Simulation summary

[HSE06-D3(BJ)//r2SCAN+rVV10] stepped 4H-SiC(000-1) surface with bilayer steps, H-terminated except at the reaction site, reaction NH2* → NH* + H* (decomposition of an adsorbed fragment; the group's H moves to a surface Si atom that is two bonds from its site) at two neighbouring atoms of a step's edge (Si-NH2 and bare Si), 2.62 nm² slab cell (remark: r2SCAN+rVV10 missed its lab check on barriers): activation energy barrier (E_a) = 1.81 eV, E_a,rev = 0.83 eV
[r2SCAN+rVV10] Cl-terminated Si(100)-(2×1), one Cl per dimer atom, etch step (*Si)2(*SiCl)GeCl → the surface without it + GeCl2(g) (GeCl2 leaving, with its neighbour's Cl; Ge in place of the reacting Si atom), lateral cell area of 1.18 nm² (remark: this method missed its lab check on barriers; a spin crossing wasn't calculated; for the first to leave a perfect terrace; the products lie above the transition state; the saddle covers only part of the step): forward activation energy = 3.55 eV
[r2SCAN+rVV10] hydroxylated m-ZrO2(-111) surface (4.5 bridging OH/nm²), reaction C4H12NSi* + H2 → C4H13NSi + H* at a full inhibitor layer of bis(dimethylamino)dimethylsilane (bound by SiMe2(NMe2)2 + H* → SiC4H12N* + C2H7N; 2.3 per nm²), lateral cell area: 1.33 nm² (remark: this method missed its lab check on layers' densities and losses; a higher saddle may lie on the way): reaction barrier from the adsorbed state = 1.84 eV, transition-state energy relative to the separated reactants = 1.71 eV
[RPBE//r2SCAN+rVV10] bare TiN(100), reaction SiMe3(NEt2) → SiMe3* + NEt2* (SiMe3(NEt2) = (diethylamino)trimethylsilane), 1.16 nm² cell (remark: r2SCAN+rVV10 missed its lab check on barriers): reaction barrier from the adsorbed state = 2.05 eV, transition-state energy relative to the separated reactants = 2.94 eV
[r2SCAN+rVV10] amorphous Si3N4 with 4.3 NH2 and 4.3 NH per nm², reaction C5H7O2* + H* → Hacac at a full inhibitor layer of acetylacetone (enol) (bound by Hacac + NH2* → C5H7O2* + NH3; 3.4 per nm²), 1.16 nm² cell (remark: this method missed its lab check on layers' densities and losses; a higher saddle may lie on the way; from a constrained structure, not a true saddle; its edge-sharing tetrahedra may be unusually reactive; one patch of a glass that a learned potential made; the slab has a lower form): kinetic barrier = 4.23 eV
[HSE06-D3(BJ)//r2SCAN+rVV10] otherwise hydrogen-covered silicon (110) surface, reaction Cl* + H* → HCl(g) (recombinative desorption) at two top atoms that surface each other across a trough (Si-Cl and Ge-H), 1.25 nm² slab cell (remark: r2SCAN+rVV10 missed its lab check on barriers): activation energy barrier (E_a) = 2.71 eV, reverse reaction barrier relative to the adsorbed product state = 0.09 eV, energetic span δE, max(E_j − E_i) with state j after state i, desorption included = 2.87 eV
[RPBE//r2SCAN+rVV10] Au(111) whose terrace holds 0.9 Cl atoms per nm², etch step *AuCl2 + *Cl → AuCl3(g) (the Au is an adatom, and takes Cl from the terrace), lateral cell area of 1.16 nm² (remark: not checked against measurements; no saddle was found): forward activation energy = 1.81 eV
[r2SCAN+rVV10] Rh(111) whose terrace holds 9.1 F atoms per nm², etch step *RhF3 + *F → RhF4(g) (the Rh is an adatom, and takes F from the terrace), lateral cell area of 0.99 nm² (remark: not checked against measurements; r2SCAN+rVV10's magnetism here may be an artefact): forward activation energy = 0.10 eV